Calculated properties

formula & space group & system & functional & remark & result \\
\hline
Ge-N bond-breaking reaction in wet etching of an oxidized germanium nitride surface (modeled as the cluster Ge(OH)3-NH2) by aqueous H3PO4 & - & plus 3 explicit H2O, etchant conc. 1 M, proceeding associatively & LC-ωPBE-D3(BJ)/SMD//B3LYP-D4 & this method missed its lab check & Gibbs free energy barrier at 25 °C (largest rise from the reactants or any preceding minimum) 45.5 kJ/mol; log10(k_Eyring/s⁻¹) per bond at 25 °C with 1 mol/L etchant 4.8 \\
amorphous In-Zn oxide (In:Zn = 1:1) & - & In atom (with a share of the trapped electrons; neighbours O at 2.06, 2.23, 2.24 and 2.26 Å; nearest metal Zn at 2.73 Å; 4.39 Å from the defect) at interstitial H (charge -1; as a hydroxyl; nearest metals Zn at 2.4 Å, Zn at 2.5 Å, In at 2.5 Å, In at 2.6 Å and In at 2.7 Å) & LAK ΔSCF on r2SCAN geometries & not checked against measurements; a learned potential made the glass; it may ionize in a larger cell; metals trap two of the electrons, and in HSE06 such forms are almost never as stable as charge +1; includes a lasting rearrangement of the glass; without the cell's charged background, about 0.2 eV higher per unit of positive charge & ΔEB(In 3d) with respect to the pristine-film In average -0.55 eV \\
amorphous InGaZnO4 of low density (4.75 g/cm³) & - & O atom (bonded to 1 Ga and 2 Zn; 3.41 Å from the defect) at interstitial H (charge +1; as a hydroxyl; nearest metals Ga at 2.5 Å, Ga at 2.7 Å, In at 2.8 Å, Ga at 3.3 Å and Ga at 3.9 Å) & DFT (r2SCAN) & not checked against measurements; a learned potential made the glass; includes a lasting rearrangement of the glass; without the cell's charged background, about 0.2 eV higher per unit of positive charge; with the core hole its sign may differ & initial-state ΔBE(O 1s) vs. the O mean in the defect-free film -0.12 eV; defect-induced initial-state shift in the O 1s binding energy of the same atom -0.19 eV \\
zinc-blende SiGe & F-43m & Se on Si's site, an ordered alloy, net spin 1 μB at charge +1 and 0 μB at charge 0 & DD-r2SCAN & from an extrapolated curve; such barriers missed their lab check, and real ones can be far lower & classical electron trapping barrier from configuration-coordinate potential energy curves, defect charge +1 before capture 1.66 eV \\
Si & Fd-3m & glide on (001) with slip vector 1/2[110], interplanar spacing 1.36 Å at the slip plane & HSE06 on r2SCAN geometries & not checked against measurements & γ_usf with in-plane atomic positions held fixed and relaxation along the plane normal 3138 mJ/m² \\
α-cristobalite SiO2(101) with 4.9 single silanols per nm² & - & etch step (*O)3Si(OH) + HCOOH(g) → (*O)2Si(OCHO)(OH) + *OH (HCOOH breaking the Si-O back bond), 1.63 nm² cell & r2SCAN+rVV10 & - & shift in the cell's outward dipole moment in the adsorbed-product state, referenced to the surface before the step 0.21 e Å \\
zincblende InP & - & v_In–v_P pair, charge +1, spin 1/2, about Cs symmetry, nucleus: In with 4 P at 2.56 Å, 4.8 Å from the atom with the most spin & PBEsol on HSE06 geometries & - & spin-up minus spin-down electron count in the atom's Voronoi cell -0.001 electrons \\
pair of neutral Li and I atoms in vacuum & - & ΔE = E_pair − ΣE_atom, lowest electronic state identified & scalar-relativistic PBE0 & not checked against measurements & pair interaction energy at an interatomic distance of 0.35 Å 929.3 eV; pair interaction energy at an interatomic distance of 0.4 Å 671.5 eV; pair interaction energy at an interatomic distance of 0.45 Å 502.2 eV; pair interaction energy at an interatomic distance of 0.5 Å 383.6 eV; pair interaction energy at an interatomic distance of 0.6 Å 229.8 eV; pair interaction energy at an interatomic distance of 0.7 Å 140.5 eV \\